Computed values

Calculations on Si/Ti co-substituted ZrO2 (monoclinic, P21/c) with cation fractions of 3.12% and 3.12%, respectively (relaxed lattice parameters and positions (zero stress), one Zr30SiTiO64 SQS, no configurational averaging) with r²SCAN+rVV10 yield an ECN(Si) of 4.0, an average bond length lav of Si of 1.668 angstrom, an ECN(Zr) of 6.6, an average bond length lav of Zr of 2.136 angstrom, an ECN(Ti) of 5.0 and an average bond length lav of Ti of 1.966 angstrom.